Simulation summary

| compound | space group | case | method | remark | result |
|---|---|---|---|---|---|
| PbSb$_{2}$Te$_{4}$ | R$\bar{3}$m, no. 166 | conduction electrons | HSE06 with spin–orbit coupling | - | Seebeck coefficient at 600 K (doping 1e+18 per cm³) -97 μV/K; Seebeck coefficient at 600 K (doping 1e+19 per cm³) -172 μV/K; Seebeck coefficient at 600 K (doping 1e+20 per cm³) -87 μV/K |
| CoAsS | Pca2$_{1}$, no. 29 | - | r²SCAN | signs depend on the cell's orientation | piezoelectric strain coefficient (d15) -1.1 pC/N; piezoelectric strain coefficient (d24) -0.3 pC/N; piezoelectric strain coefficient (d31) -0.4 pC/N; piezoelectric strain coefficient (d32) 0.2 pC/N; piezoelectric strain coefficient (d33) 0.4 pC/N |
| rhombohedral AgTaO$_{3}$ | R3c, no. 161 | holes in the valence band | HSE06 with spin–orbit coupling | - | highest power factor over relaxation time (300 K) 28 ×10¹⁰ W/(m K² s); highest power factor over relaxation time (600 K) 34 ×10¹⁰ W/(m K² s); highest power factor over relaxation time (900 K) 33 ×10¹⁰ W/(m K² s) |
| K2NaTlF6 | Fm-3m | electrons | r²SCAN with spin–orbit coupling | - | Seebeck coefficient at 900 K (doping 1e+18 per cm³) -602 μV/K; Seebeck coefficient at 900 K (doping 1e+19 per cm³) -404 μV/K; Seebeck coefficient at 900 K (doping 1e+20 per cm³) -214 μV/K; Seebeck coefficient at 900 K (doping 1e+21 per cm³) -68 μV/K |